Calculated properties

Within r²SCAN, TmFe4Ge2 (P42/mnm) is found to have an atomic volume of 14.9 Å^3/atom.
Within r²SCAN, TiLiCsO3 (Cmcm, orthorhombic) is found to have an electron effective mass along c of 1.0 m_e, an electron effective mass along a of 2.1 m_e and an electron effective mass along b of 45 m_e.
Within r²SCAN, ScZrAg (C2/m) is found to have a mean Bader charge on scandium atoms of 1.36 e, a mean Bader charge on zirconium atoms of -0.23 e and a mean Bader charge on silver atoms of -1.13 e.
Within r²SCAN, AlNiFeNb (F-43m, cubic) is found to have a reflectivity (450 nm) of 55 %, a reflectivity (550 nm) of 52 %, a reflectivity (633 nm) of 53 % and a reflectivity (650 nm) of 54 %.
Within r²SCAN, Zr2Ni9Ga (P4/mmm) is found to have a L* value of 82, a CIE 1976 a* coordinate of 2, a CIE 1976 b* coordinate of 2 and a chroma in the CIE L*a*b* colour space of 3.
Within HSE, Cr2PrRbO8 (P-3m1, trigonal) (remark: 4f levels left out) is found to have a calculated band-gap energy of 4.10 eV.
Within r²SCAN, Al5GaZn6 (Cmmm, orthorhombic) is found to have a 3d-projected electron count per Zn site in the occupied bands of 9.9, an occupied Zn 3d band center relative to the Fermi level of -7.98 eV, a 4s-projected electron count per Ga site in the occupied bands of 1.3, an occupied Ga 4s band center relative to the Fermi level of -6.42 eV, a 4p-projected electron count per Ga site in the occupied bands of 2.7 and an occupied Ga 4p band center relative to the Fermi level of -4.36 eV.
Within r²SCAN, Pd8Ti2As (Immm, orthorhombic) is found to have a Ti 3d partial density of states at the Fermi level per eV per Ti atom of 0.66, a Pd 4d partial density of states at the Fermi level per eV per Pd atom of 0.14, an As 4s partial density of states at the Fermi level per eV per As atom of 0.025 and an As 4p partial density of states at the Fermi level per eV per As atom of 0.16.
Within r²SCAN, SrYNi2Ge4 (Amm2) is found to have a L* value of 72, a CIE 1976 a* coordinate of -1, a CIE 1976 b* coordinate of 3 and a chroma in the CIE L*a*b* colour space of 3.
W2CrO6 (P3, trigonal) was studied in r²SCAN+U, where its shear modulus of elasticity equals 107 GPa, its elastic modulus equals 279 GPa, its Poisson's ratio σ equals 0.31, its D_calc equals 8.74 g/cc, its inverse volume compressibility equals 241 GPa and its elastic anisotropy index Aᵁ equals 0.74.
FeCu2SbO6 (Ibca, orthorhombic) was studied in r²SCAN+U, where its calculated band-gap energy equals 1.99 eV.
Within r²SCAN, InPtSc (Pnma, orthorhombic) is found to have a L* value of 77, a CIE 1976 a* coordinate of -1, a CIE 1976 b* coordinate of 3 and a chroma in the CIE L*a*b* colour space of 3.